Relaxed structures from a DFT study of TaCl5 adsorbed on hydroxylated bixbyite In2O3(111), with 3.4 bridging OH per nm²

They can include metastable forms and reference structures, such as a clean host or a free molecule. Learned potentials proposed many of the starting structures, and made any amorphous part.

A slab (Cl5H12In48O78Ta), relaxed in r2SCAN+rVV10 with the first 49 atoms held:
144
Lattice="14.3236 0 0 -7.1618 12.4046 0 0 0 32" pbc="T T F"
H 4.276 0.312 5.001
H 11.913 3.546 5
H 5.291 8.563 5
H 0.086 6.326 5.257
H -1.729 9.163 5.256
H 1.632 9.319 5.257
O 4.125 0.157 5.938
O 12.12 3.493 5.937
O 5.232 8.755 5.94
O -0.043 6.332 6.211
O 1.694 9.202 6.211
O -1.659 9.272 6.21
O 3.449 5.996 6.622
O -3.696 6.417 6.621
O 0.241 12.394 6.621
O 8.838 3.029 6.812
O 5.363 3.233 6.812
O 7.277 6.14 6.812
O 10.528 0.131 6.859
O 2.008 3.218 6.858
O 8.942 9.053 6.859
In -1.904 5.331 7.169
In 3.492 8.091 7.17
In -1.595 11.385 7.169
In 3.666 1.933 7.328
In 7.031 1.986 7.265
In 10.812 2.209 7.328
In 9.084 5.096 7.264
In 5.364 5.319 7.264
In 7 8.26 7.328
In -0.003 8.269 7.389
In 1.7 5.216 7.525
In -3.497 8.32 7.525
In 1.79 11.269 7.525
In 0.347 2.245 7.673
In -5.394 10.978 7.673
In 5.04 11.583 7.672
O 1.87 0.644 7.817
O 12.826 1.298 7.816
O 6.782 10.46 7.818
O -0.257 4.351 8.133
O 3.517 10.007 8.134
O -3.268 10.448 8.133
O 5.279 0.783 8.196
O 11.002 4.181 8.196
O 5.197 7.437 8.195
O -1.653 7.294 8.305
O 1.667 7.327 8.305
O -0.021 10.185 8.306
O 7.326 2.228 9.336
O 5.458 4.941 9.322
O 8.714 5.176 9.333
O 10.544 1.826 9.544
O 3.473 2.352 9.516
O 7.462 8.204 9.518
O 1.941 4.891 9.683
O -3.901 8.27 9.691
O 1.943 11.653 9.71
O 0.295 2.032 9.831
O -5.546 11.132 9.848
O 5.265 11.647 9.842
In 2.05 0.873 10.126
In 12.551 1.351 10.136
In 5.398 1.314 10.191
In 10.494 4.021 10.204
In 5.574 7.059 10.203
In 6.895 10.178 10.161
In 0.005 4.152 10.308
In -3.561 10.317 10.321
In 3.572 10.319 10.308
In 7.162 4.114 10.372
In 8.764 1.184 10.527
In 3.81 4.237 10.455
In 1.784 6.951 10.469
In 8.907 6.967 10.46
In -2.061 7.369 10.456
In 0.257 10.493 10.476
O -0.279 6.249 10.77
O 1.887 9.045 10.814
O -1.603 9.534 10.814
O -1.927 3.383 10.934
O 5.212 9.031 10.925
O -3.272 12.389 10.941
O 6.85 0.1 11.148
O 10.815 5.896 11.114
O 3.763 6.422 11.11
O 5.569 3.062 11.36
O 8.894 3.248 11.398
O 7.007 6.016 11.374
O 1.596 1.011 12.26
O 12.695 0.957 12.27
O 7.21 10.483 12.303
O 3.653 10.682 12.447
O 0.272 3.959 12.481
O 3.312 4.095 12.464
O 9.03 7.473 12.462
O -3.838 10.199 12.509
O 9.129 0.743 12.623
O -1.897 7.545 12.703
O 1.474 7.033 12.81
O 0.329 10.323 12.752
In -0.333 6.044 12.975
In 2.08 9.149 13.035
In -1.746 9.579 13.038
In -3.838 12.366 13.032
In -1.668 3.073 13.095
In 5.378 9.394 13.087
In -7.154 12.4 13.208
In 7.24 0.092 13.278
In 3.49 6.083 13.32
In 10.659 6.32 13.319
In 10.984 0.179 13.369
In 5.195 3.208 13.433
In 1.881 2.968 13.48
In 8.975 2.959 13.491
In 7.285 6.286 13.453
In 8.771 9.278 13.465
O 3.806 8.138 13.69
O 7.022 2.186 13.807
O -1.992 5.044 13.783
O -1.951 11.678 13.799
O 8.965 5.04 13.878
O 5.462 5.26 13.873
O 3.651 1.826 13.993
O 10.919 2.239 14.002
O 6.929 8.303 14.026
O 0.038 1.945 14.393
O -5.485 11.426 14.39
O 5.517 11.492 14.375
O -4.087 8.109 14.644
O 2.17 4.812 14.673
H -1.829 11.748 14.76
H -0.11 1.958 15.345
Cl 2.618 10.667 15.328
H 5.473 11.376 15.331
H -5.401 11.572 15.339
Cl -0.729 9.045 15.399
O 0.092 12.023 15.379
H 2.175 4.897 15.631
H -3.849 8.172 15.573
Ta 0.48 10.976 16.778
Cl 1.351 9.054 17.855
Cl -1.514 11.153 17.924
Cl 8.784 0.084 18.061

A slab (Cl5H12In48O78Ta), relaxed in r2SCAN+rVV10 with the first 49 atoms held:
144
Lattice="14.3236 0 0 -7.1618 12.4046 0 0 0 32" pbc="T T F"
H 4.276 0.312 5.001
H 11.913 3.546 5
H 5.291 8.563 5
H 0.086 6.326 5.257
H -1.729 9.163 5.256
H 1.632 9.319 5.257
O 4.125 0.157 5.938
O 12.12 3.493 5.937
O 5.232 8.755 5.94
O -0.043 6.332 6.211
O 1.694 9.202 6.211
O -1.659 9.272 6.21
O 3.449 5.996 6.622
O -3.696 6.417 6.621
O 0.241 12.394 6.621
O 8.838 3.029 6.812
O 5.363 3.233 6.812
O 7.277 6.14 6.812
O 10.528 0.131 6.859
O 2.008 3.218 6.858
O 8.942 9.053 6.859
In -1.904 5.331 7.169
In 3.492 8.091 7.17
In -1.595 11.385 7.169
In 3.666 1.933 7.328
In 7.031 1.986 7.265
In 10.812 2.209 7.328
In 9.084 5.096 7.264
In 5.364 5.319 7.264
In 7 8.26 7.328
In -0.003 8.269 7.389
In 1.7 5.216 7.525
In -3.497 8.32 7.525
In 1.79 11.269 7.525
In 0.347 2.245 7.673
In -5.394 10.978 7.673
In 5.04 11.583 7.672
O 1.87 0.644 7.817
O 12.826 1.298 7.816
O 6.782 10.46 7.818
O -0.257 4.351 8.133
O 3.517 10.007 8.134
O -3.268 10.448 8.133
O 5.279 0.783 8.196
O 11.002 4.181 8.196
O 5.197 7.437 8.195
O -1.653 7.294 8.305
O 1.667 7.327 8.305
O -0.021 10.185 8.306
O 7.319 2.225 9.331
O 5.461 4.927 9.317
O 8.705 5.193 9.319
O 10.561 1.829 9.518
O 3.483 2.34 9.518
O 7.443 8.228 9.517
O 1.932 4.894 9.679
O -3.87 8.305 9.707
O 1.95 11.646 9.681
O 0.311 2.025 9.841
O -5.546 11.127 9.854
O 5.224 11.641 9.852
In 12.562 1.344 10.136
In 2.06 0.864 10.163
In 5.404 1.3 10.193
In 10.511 4.044 10.203
In 5.565 7.076 10.205
In 6.877 10.195 10.167
In 0.011 4.158 10.326
In 7.166 4.128 10.379
In 3.812 4.232 10.426
In 8.902 6.987 10.432
In -3.557 10.323 10.357
In 3.524 10.331 10.361
In 0.206 10.539 10.355
In 8.785 1.209 10.466
In 1.759 6.944 10.491
In -2.056 7.385 10.495
O -0.301 6.258 10.801
O -1.912 3.372 10.899
O 5.157 9.061 10.934
O -1.543 9.56 10.94
O -3.251 12.371 10.93
O 1.717 9.121 10.973
O 6.889 0.044 11.136
O 10.799 5.928 11.082
O 3.759 6.428 11.075
O 5.622 3.019 11.377
O 8.906 3.281 11.372
O 6.991 6.031 11.363
O 12.699 0.921 12.27
O 1.675 0.971 12.304
O 7.177 10.492 12.298
O 3.342 4.04 12.418
O 9 7.528 12.401
O 9.106 0.759 12.486
O 0.287 3.956 12.503
O -3.864 10.207 12.566
O 3.514 10.632 12.572
O 1.549 6.902 12.73
O -1.943 7.579 12.762
In -1.649 3.059 13.059
In -0.364 6.054 13.051
In 2.123 8.949 13.128
In 5.369 9.422 13.104
In -3.651 12.336 13.09
In -1.843 9.589 13.178
In -7.123 12.397 13.225
In 7.211 0.318 13.296
In 3.522 6.01 13.313
In 10.599 6.32 13.303
In 10.933 0.208 13.38
In 5.201 3.233 13.441
In 7.28 6.329 13.447
In 1.915 2.923 13.47
In 9.022 3.019 13.469
In 8.731 9.282 13.497
O -2.1 5.005 13.635
O -1.648 11.628 13.602
O 3.891 8.061 13.695
O 8.921 5.061 13.841
O 5.486 5.264 13.849
O 7.066 2.301 13.884
O 10.927 2.273 13.922
O 3.73 1.806 13.996
O 6.893 8.321 14.03
O 0.356 9.407 14.247
O 0.055 1.927 14.391
O -5.49 11.399 14.416
O 5.474 11.471 14.372
O 2.44 4.65 14.714
O -4.48 7.838 14.723
H -0.084 1.944 15.345
H 5.456 11.362 15.33
Cl 1.972 12.393 15.276
H 1.911 5.017 15.431
H -5.434 11.509 15.372
Cl -0.095 6.564 15.549
H -4.066 7.988 15.577
Cl -2.218 9.394 15.777
Ta 0.208 9.067 16.163
Cl 2.495 8.685 16.353
H 0.793 11.513 16.569
O 0.27 10.752 16.895
Cl -0.378 8.158 18.241
